the study of doping limits (r2SCAN+rVV10, against HSE06's band edges) run on Li6LaSb2As (R3m) finished: p-type Fermi-level pinning energy above the valence-band maximum = -0.65 eV, n-type dopability limit below the conduction-band minimum (CBM) = -0.42 eV
the study of doping limits (r2SCAN+rVV10, against HSE06's band edges) run on Hg2SiO4 (Fddd) finished: p-type Fermi-level pinning energy above the valence-band maximum = 0.51 eV, n-type dopability limit below the conduction-band minimum (CBM) = -0.24 eV
the study of doping limits (r2SCAN, against HSE06's band edges) run on BeZnP4 (P21/c) finished: p-type Fermi-level pinning energy above the valence-band maximum = -0.29 eV, n-type dopability limit below the conduction-band minimum (CBM) = -0.48 eV
the study of doping limits (r2SCAN, against HSE06's band edges) run on CuPt-ordered In2AsP (R3m) finished: p-type Fermi-level pinning energy above the valence-band maximum = -0.48 eV, n-type dopability limit below the conduction-band minimum (CBM) = -1.06 eV
the study of doping limits (r2SCAN+rVV10, against HSE06's band edges) run on Ga3AsS3 (Cmc21) finished: p-type Fermi-level pinning energy above the valence-band maximum = 0.75 eV, n-type dopability limit below the conduction-band minimum (CBM) = 0.34 eV, lower of the two doping limits, each measured into the gap from its band edge = 0.34 eV
the study of doping limits (r2SCAN, against HSE06's band edges) run on rock-salt lanthanum phosphide (Fm-3m) finished: p-type Fermi-level pinning energy above the valence-band maximum = -0.43 eV, n-type dopability limit below the conduction-band minimum (CBM) = -2.60 eV
the study of doping limits (r2SCAN+rVV10, against HSE06's band edges) run on HgZn3Te4 (I-42m) finished: p-type Fermi-level pinning energy above the valence-band maximum = -0.52 eV, n-type dopability limit below the conduction-band minimum (CBM) = 0.44 eV
the study of doping limits (r2SCAN, against HSE06's band edges) run on Mg3BeGa8Te16 (P-4) finished: p-type Fermi-level pinning energy above the valence-band maximum = 0.83 eV, n-type dopability limit below the conduction-band minimum (CBM) = 0.73 eV, lower of the two doping limits, each measured into the gap from its band edge = 0.73 eV
the study of doping limits (r2SCAN, against HSE06's band edges) run on In14AlSb3As12 (I-4) finished: p-type Fermi-level pinning energy above the valence-band maximum = -0.39 eV, n-type dopability limit below the conduction-band minimum (CBM) = -1.09 eV
the study of doping limits (r2SCAN, against HSE06's band edges) run on MgBeTe2 (I-42d) finished: p-type Fermi-level pinning energy above the valence-band maximum = -0.29 eV, n-type dopability limit below the conduction-band minimum (CBM) = 0.62 eV, higher of the two doping limits, each measured into the gap from its band edge = 0.62 eV
the study of doping limits (r2SCAN, against HSE06's band edges) run on Ca2ZnN2 (I4/mmm) finished: p-type Fermi-level pinning energy above the valence-band maximum = 0.42 eV, n-type dopability limit below the conduction-band minimum (CBM) = -0.85 eV
the study of doping limits (r2SCAN, against HSE06's band edges) run on Na8SrZnW2N8 (C2) finished: p-type Fermi-level pinning energy above the valence-band maximum = 1.11 eV, n-type dopability limit below the conduction-band minimum (CBM) = 1.03 eV, lower of the two doping limits, each measured into the gap from its band edge = 1.03 eV